ordered In0.25Ga0.75N (#8) was studied in r²SCAN, where its ρ equals 6.37 g/cm³, its E_compound − E_competing phases equals 55 meV/atom and its E_coh equals 4.22 eV atom⁻¹.